Calculated properties

Formula  Case  Functional  Remark  Projectile–nearest-atom separation at 91.4 fs [angstrom]  Projectile–nearest-atom separation at 125.5 fs [angstrom]  Projectile–nearest-atom separation at 156.8 fs [angstrom]  Projectile–nearest-atom separation at 210.2 fs [angstrom]  Projectile–nearest-atom separation at 237.2 fs [angstrom]
m-HfO2(-111) fluorinated to 18.3 F atoms/nm²  one impact of a neutral 25 eV Kr atom, at normal incidence onto a 0 K slab, aimed 0.1 Å from the highest Hf, flight line 0.54 Å from F (1.8 Å above the top) and 0.10 Å from Hf (at the top), depth below the top host atom, heights above it negative  r2SCAN molecular dynamics  one trajectory, not a mean  2.55  2.22  2.74  3.49  3.74